{"compound": "MoP4O12", "space_group": "C2/c", "method": "r2SCAN+U", "molybdenum 4d occupation number per atom": 3.7, "normalized first moment of the occupied Mo 4d projected density of states about the VBM [eV]": -3.65, "phosphorus 3p occupation number per atom": 1.1, "normalized first moment of the occupied P 3p projected density of states about the VBM [eV]": -6.58, "oxygen 2p occupation number per atom": 5.0, "normalized first moment of the occupied O 2p projected density of states about the VBM [eV]": -3.88}
{"compound": "CaNi2RuGa4", "space_group": "R-3m", "method": "r²SCAN", "nickel 3d occupation number per atom": 8.9, "EF-referenced center of mass of the occupied Ni 3d partial DOS [eV]": -2.06, "ruthenium 4d occupation number per atom": 7.5, "EF-referenced center of mass of the occupied Ru 4d partial DOS [eV]": -2.62, "gallium 4s occupation number per atom": 1.2, "EF-referenced center of mass of the occupied Ga 4s partial DOS [eV]": -6.84}
{"compound": "Nb3Cu3C", "space_group": "Fd-3m", "method": "r²SCAN", "niobium 4d occupation number per atom": 4.2, "EF-referenced center of mass of the occupied Nb 4d partial DOS [eV]": -2.58, "copper 3d occupation number per atom": 9.7, "EF-referenced center of mass of the occupied Cu 3d partial DOS [eV]": -3.08, "carbon 2p occupation number per atom": 3.2, "EF-referenced center of mass of the occupied C 2p partial DOS [eV]": -4.40}
{"compound": "K2HgZn2Se4", "space_group": "C2/m", "method": "r2SCAN+rVV10", "selenium 4p occupation number per atom": 5.2, "normalized first moment of the occupied Se 4p projected density of states about the VBM [eV]": -2.55}
{"compound": "CH6N6O5", "space_group": "P-1, No. 2", "method": "r2SCAN+rVV10", "carbon 2p occupation number per atom": 1.8, "normalized first moment of the occupied C 2p projected density of states about the VBM [eV]": -6.33, "hydrogen 1s occupation number per atom": 0.4, "normalized first moment of the occupied H 1s projected density of states about the VBM [eV]": -7.73, "oxygen 2p occupation number per atom": 4.5, "normalized first moment of the occupied O 2p projected density of states about the VBM [eV]": -2.92}
{"compound": "NaTl2InCl4", "space_group": "P2/m, No. 10", "method": "r2SCAN+rVV10", "chlorine 3p occupation number per atom": 5.5, "normalized first moment of the occupied Cl 3p projected density of states about the VBM [eV]": -3.43}
{"compound": "Sc4IrAu2Zn", "space_group": "R-3m", "method": "r²SCAN", "scandium 3d occupation number per atom": 1.9, "EF-referenced center of mass of the occupied Sc 3d partial DOS [eV]": -2.37, "iridium 5d occupation number per atom": 8.2, "EF-referenced center of mass of the occupied Ir 5d partial DOS [eV]": -2.77, "gold 5d occupation number per atom": 9.6, "EF-referenced center of mass of the occupied Au 5d partial DOS [eV]": -5.32}
{"compound": "CaRhAsF", "space_group": "P4/nmm", "method": "r²SCAN", "fluorine 2p occupation number per atom": 5.8, "EF-referenced center of mass of the occupied F 2p partial DOS [eV]": -7.48}
{"compound": "TiPtCuAu", "space_group": "I-4m2, No. 119", "method": "r²SCAN", "titanium 3d occupation number per atom": 2.9, "EF-referenced center of mass of the occupied Ti 3d partial DOS [eV]": -2.78, "platinum 5d occupation number per atom": 9.0, "EF-referenced center of mass of the occupied Pt 5d partial DOS [eV]": -4.20, "copper 3d occupation number per atom": 9.7, "EF-referenced center of mass of the occupied Cu 3d partial DOS [eV]": -3.22}
{"compound": "RbBePaSe4", "space_group": "P21/m, No. 11", "method": "r2SCAN+rVV10", "rubidium 4p occupation number per atom": 6.0, "normalized first moment of the occupied Rb 4p projected density of states about the VBM [eV]": -10.95, "protactinium 6d occupation number per atom": 2.7, "protactinium 5f occupation number per atom": 1.6, "normalized first moment of the occupied Pa 5f projected density of states about the VBM [eV]": -1.67, "selenium 4p occupation number per atom": 4.4}
{"compound": "Cs3KZn2Cl8", "space_group": "P-3m1, No. 164", "method": "r2SCAN+rVV10", "cesium 5p occupation number per atom": 6.0, "normalized first moment of the occupied Cs 5p projected density of states about the VBM [eV]": -6.09, "potassium 3p occupation number per atom": 6.0, "normalized first moment of the occupied K 3p projected density of states about the VBM [eV]": -11.22, "zinc 3d occupation number per atom": 10, "normalized first moment of the occupied Zn 3d projected density of states about the VBM [eV]": -4.61}
{"compound": "Ac2PaNpN6", "space_group": "P21/c", "method": "r²SCAN", "protactinium 5f occupation number per atom": 1.7, "normalized first moment of the occupied Pa 5f projected density of states about the VBM [eV]": -1.77, "neptunium 6d occupation number per atom": 1.9, "normalized first moment of the occupied Np 6d projected density of states about the VBM [eV]": -3.36, "neptunium 5f occupation number per atom": 3.7, "normalized first moment of the occupied Np 5f projected density of states about the VBM [eV]": -1.95}
{"compound": "Y2Ni3CuGa4", "space_group": "P-4m2", "method": "r²SCAN", "yttrium 4d occupation number per atom": 2.0, "EF-referenced center of mass of the occupied Y 4d partial DOS [eV]": -2.50, "nickel 3d occupation number per atom": 8.9, "EF-referenced center of mass of the occupied Ni 3d partial DOS [eV]": -1.86, "copper 3d occupation number per atom": 9.7, "EF-referenced center of mass of the occupied Cu 3d partial DOS [eV]": -3.46}
{"compound": "Ni6Al2B", "space_group": "Fm-3m", "method": "r²SCAN", "nickel 3d occupation number per atom": 8.9, "EF-referenced center of mass of the occupied Ni 3d partial DOS [eV]": -2.46, "aluminum 3p occupation number per atom": 2.4, "EF-referenced center of mass of the occupied Al 3p partial DOS [eV]": -4.44, "boron 2p occupation number per atom": 2.7, "EF-referenced center of mass of the occupied B 2p partial DOS [eV]": -5.40}
{"compound": "Cs2RbScCl6", "space_group": "Fm-3m, No. 225", "method": "r2SCAN+rVV10", "cesium 5p occupation number per atom": 6.0, "normalized first moment of the occupied Cs 5p projected density of states about the VBM [eV]": -6.17, "rubidium 4p occupation number per atom": 6.0, "normalized first moment of the occupied Rb 4p projected density of states about the VBM [eV]": -8.16, "scandium 3d occupation number per atom": 1.5, "chlorine 3p occupation number per atom": 5.6}
{"compound": "Ba3InTi2O9", "space_group": "P-3m1, No. 164", "method": "r²SCAN", "titanium 3d occupation number per atom": 2.0, "EF-referenced center of mass of the occupied Ti 3d partial DOS [eV]": -2.74, "oxygen 2p occupation number per atom": 5.0, "EF-referenced center of mass of the occupied O 2p partial DOS [eV]": -1.79}